DFT results

[GGA-PBEsol] Bi2AsSe [C2/m]: near-Fermi-level density of states (DOS, window half-width ≈ 0.4 eV) = 0.457 states/eV per atom
[LDA] Al2Pt3Ca [P6/mmm]: near-Fermi-level density of states (DOS, window half-width ≈ 0.4 eV) = 0.297 states/eV per atom
[r2SCAN+SOC] ordered Ta0.25Nb0.75Ga [Cm]: near-Fermi-level density of states (DOS, window half-width ≈ 0.4 eV) = 0.274 states/eV per atom, ΔH_mix relative to NbGa (Cmcm) and TaGa (Cmcm) = 0.304 meV atom⁻¹
[r2SCAN+SOC] CdZnLa3 [Cmcm]: near-Fermi-level density of states (DOS, window half-width ≈ 0.4 eV) = 1.068 states/eV per atom, ΔH_mix relative to La3Zn2 (I4/mmm) and La3Cd2 (I4/mmm) = 17.60 meV atom⁻¹